Computed values

N vacancy near the interface of SiO2 on polar GaN surfaces, 3.9 Å deep in GaN, interface 1, Ga-face (0001) GaN/SiO2 | DFT (r2SCAN) (remark: one site in one model; one charge is only metastable; the same calculation in HSE06 missed its lab check) | transition level above valence band of GaN (+3/+1): -0.02 eV | transition level above valence band of GaN (+2/+1): -0.04 eV | transition level above valence band of GaN (0/-1): 2.37 eV
interstitial H near the interface of Si3N4 on the polar faces of GaN, 3.7 Å into the GaN from interface 1, the Ga face, (0001), of GaN against Si3N4, bonded to 1 N at charge +1, bonded to 2 Ga at charge -1 | hybrid DFT (HSE06) (remark: one site in one model; a metastable level; the H stays a proton, with its electrons on the stack's own atoms; its depth differs with its charge; this method missed its lab check) | transition level above valence band of GaN (0/-1): 2.39 eV | transition level below conduction band of GaN (0/-1): 0.82 eV | transition level above valence band of amorphous Si3N4 (0/-1): 1.84 eV | transition level below conduction band of amorphous Si3N4 (0/-1): 2.61 eV
Mg on Ga's site near the interface of pseudomorphic Al0.25Ga0.75N on GaN(0001), 3.7 Å into the GaN from interface 1, the Ga face, (0001), of GaN against Al0.25Ga0.75N | TASK (remark: one site in one model; one charge is only metastable; the same calculation in HSE06 missed its lab check) | transition level above valence band of GaN (0/-1): -0.24 eV
nitrogen dangling bond with three Ga neighbours plus an added F atom, near the interface of an Al2O3 on GaN(0001) stack, 1.3 Å deep in GaN, interface 2, N-face (000-1) GaN/Al2O3 | hybrid DFT (HSE06) (remark: one site in one model; a lower structure may be missing; the passivant doesn't stay bonded at the defect; the defect moves or rebonds away from this site; its depth differs with its charge; this method missed its lab check) | transition level above valence band of GaN (-1/-2): 1.97 eV
Al vacancy near the heterointerface of Al0.5Ga0.5N grown pseudomorphically on GaN(0001), depth 1.6 Å in Al0.5Ga0.5N from interface 1, GaN Ga-face (0001) contacting Al0.5Ga0.5N, bonded to 4 N | DFT (r2SCAN) (remark: one site in one model; a metastable level in HSE06; a broken-symmetry spin state; the same calculation in HSE06 missed its lab check) | transition level above valence band of GaN (+1/0): 0.01 eV
near-interface O vacancy in HfO2/GaN(0001), a-HfO2/GaN(0001) Ga-face, interface 1, 0.8 Å into the a-HfO2 | DFT (r2SCAN) (remark: one site in one model; includes a wider rearrangement of the stack; a lower structure may be missing; the same calculation in HSE06 missed its lab check) | transition level above valence band of GaN (+2/0): 1.43 eV
N-vacancy–2H complex near the interface of an Al2SiO5 overlayer on GaN(0001), 1.5 Å deep in GaN, interface 1, Ga-face (0001) GaN/Al2SiO5 | DFT (r2SCAN) (remark: one site in one model; a metastable level in HSE06; the defect moves or rebonds away from this site; includes a wider rearrangement of the stack; the same calculation in HSE06 missed its lab check) | transition level above valence band of GaN (+3/+2): 1.81 eV